DFT results

With HSE06, we obtain for Mg₄Hg₃Se₃Te₄ in R3m a calculated band gap of 0.93 eV. Calculations on KMgIrCl₆ in P312 with PET-MAD-S 1.6 (machine-learned potential) yield a volume of 26.7 Å³ per atom. Calculations on Fe₄PtNi₅ in C2/m with SevenNet-0 (machine-learned potential) yield a shear modulus (Hill average) of 52.96 GPa, a Young's modulus (Hill average) of 142.3 GPa, a Poisson's ratio (Hill average) of 0.344, a longitudinal speed of sound in a polycrystal of 4.685 km/s, a transverse speed of sound in a polycrystal of 2.285 km/s and an elastic Debye temperature of 337.1 K. Calculations on HfTaSnTe₆ in P3m1 (+3% [112̄0] uniaxial strain) with r2SCAN+rVV10 yield a density of states within about 0.2 eV of the Fermi level of 0.430 states/eV per atom.